{"compound": "Ni2 O6 Pd1 Ti1", "space_group": "R3", "method": "r2SCAN+U", "first-order pressure coefficient of the electronic gap [meV/GPa]": 0.0, "calculated dE_g/d ln V [eV]": 0.01, "calculated change in the smallest direct energy gap per unit volumetric strain [eV]": -0.94, "d(log moment)/d(log volume)": 0.10, "bulk modulus under hydrostatic loading [GPa]": 211}
{"compound": "Al10 B12 Ba8 O41", "space_group": "P-1", "method": "r2SCAN", "first-order pressure coefficient of the electronic gap [meV/GPa]": 47.9, "calculated dE_g/d ln V [eV]": -3.46, "calculated change in the smallest direct energy gap per unit volumetric strain [eV]": -3.44, "bulk modulus under hydrostatic loading [GPa]": 72.4}
{"compound": "F5 Rh1", "space_group": "C2/c", "method": "r2SCAN+rVV10", "first-order pressure coefficient of the electronic gap [meV/GPa]": -12.7, "calculated dE_g/d ln V [eV]": 0.29, "calculated change in the smallest direct energy gap per unit volumetric strain [eV]": 0.18, "d(log moment)/d(log volume)": 0.11, "bulk modulus under hydrostatic loading [GPa]": 22.4}
{"compound": "ordered Hg0.5Zn0.5S", "space_group": "I-42d", "method": "r2SCAN", "first-order pressure coefficient of the electronic gap [meV/GPa]": 34.6, "calculated dE_g/d ln V [eV]": -2.36, "calculated change in the smallest direct energy gap per unit volumetric strain [eV]": -2.36, "bulk modulus under hydrostatic loading [GPa]": 68.2}
{"compound": "stannite Cu2CdGeS4", "method": "r2SCAN", "first-order pressure coefficient of the electronic gap [meV/GPa]": 55.2, "calculated dE_g/d ln V [eV]": -4.27, "calculated change in the smallest direct energy gap per unit volumetric strain [eV]": -4.27, "bulk modulus under hydrostatic loading [GPa]": 77.3}
{"compound": "C11H14BrKN4O2Pt", "space_group": "C2/m", "method": "r2SCAN+rVV10", "first-order pressure coefficient of the electronic gap [meV/GPa]": -26.2, "calculated dE_g/d ln V [eV]": 0.35, "calculated change in the smallest direct energy gap per unit volumetric strain [eV]": 0.19, "bulk modulus under hydrostatic loading [GPa]": 13.3}
{"compound": "Hf1 Se3 Tl2", "space_group": "P21/m", "method": "r2SCAN+rVV10", "first-order pressure coefficient of the electronic gap [meV/GPa]": -124, "calculated dE_g/d ln V [eV]": 4.29, "calculated change in the smallest direct energy gap per unit volumetric strain [eV]": 4.33, "bulk modulus under hydrostatic loading [GPa]": 34.7}
{"compound": "scheelite-type CsTcO4", "space_group": "I41/a", "method": "r2SCAN", "first-order pressure coefficient of the electronic gap [meV/GPa]": -25.2, "calculated dE_g/d ln V [eV]": 0.46, "calculated change in the smallest direct energy gap per unit volumetric strain [eV]": 0.34, "bulk modulus under hydrostatic loading [GPa]": 18.2}
{"compound": "La3 O12 Sc4 Y1", "space_group": "Pm", "method": "r2SCAN", "first-order pressure coefficient of the electronic gap [meV/GPa]": 11.0, "calculated dE_g/d ln V [eV]": -1.86, "calculated change in the smallest direct energy gap per unit volumetric strain [eV]": -1.86, "bulk modulus under hydrostatic loading [GPa]": 169}
{"compound": "Cl8 H2 Na1 Re1", "space_group": "P-1", "method": "r2SCAN+rVV10", "first-order pressure coefficient of the electronic gap [meV/GPa]": -31.7, "calculated dE_g/d ln V [eV]": 0.38, "calculated change in the smallest direct energy gap per unit volumetric strain [eV]": 0.26, "d(log moment)/d(log volume)": 0.01, "bulk modulus under hydrostatic loading [GPa]": 12.1}
{"compound": "C16H10ClN3O2Zn", "space_group": "P21/m", "method": "r2SCAN+rVV10", "first-order pressure coefficient of the electronic gap [meV/GPa]": -108, "calculated dE_g/d ln V [eV]": 2.01, "calculated change in the smallest direct energy gap per unit volumetric strain [eV]": 1.70, "bulk modulus under hydrostatic loading [GPa]": 18.6}
{"compound": "Ge2 O6 Ti1", "space_group": "C2/c", "method": "r2SCAN", "first-order pressure coefficient of the electronic gap [meV/GPa]": 16.3, "calculated dE_g/d ln V [eV]": -1.56, "calculated change in the smallest direct energy gap per unit volumetric strain [eV]": -2.02, "bulk modulus under hydrostatic loading [GPa]": 95.4}
{"compound": "Cs2 O5 Se2", "space_group": "Cm", "method": "r2SCAN+rVV10", "first-order pressure coefficient of the electronic gap [meV/GPa]": -45.2, "calculated dE_g/d ln V [eV]": 1.03, "calculated change in the smallest direct energy gap per unit volumetric strain [eV]": -0.28, "bulk modulus under hydrostatic loading [GPa]": 22.8}
{"compound": "BiAsSe3", "space_group": "R3m", "method": "r2SCAN+rVV10", "first-order pressure coefficient of the electronic gap [meV/GPa]": -126, "calculated dE_g/d ln V [eV]": 4.06, "calculated change in the smallest direct energy gap per unit volumetric strain [eV]": 4.06, "bulk modulus under hydrostatic loading [GPa]": 32.1}
{"compound": "O12 P4 W1", "space_group": "C2/c", "method": "r2SCAN+U", "first-order pressure coefficient of the electronic gap [meV/GPa]": 43.3, "calculated dE_g/d ln V [eV]": -1.74, "calculated change in the smallest direct energy gap per unit volumetric strain [eV]": -1.73, "d(log moment)/d(log volume)": -0.05, "bulk modulus under hydrostatic loading [GPa]": 40.1}
{"compound": "Pd1 Rb2 Se16", "space_group": "P-4b2", "method": "r2SCAN+rVV10", "first-order pressure coefficient of the electronic gap [meV/GPa]": 32.7, "calculated dE_g/d ln V [eV]": -0.67, "calculated change in the smallest direct energy gap per unit volumetric strain [eV]": -0.24, "bulk modulus under hydrostatic loading [GPa]": 20.4}